Cu₂Pt₃Fe₂ (No. 12) | optPBE-vdW | net spin moment 0.91 Bohr magnetons per atom
PbNi₃ (No. 221), on the lattice of Pd3Pb | r2SCAN | net spin moment 0.41 Bohr magnetons per atom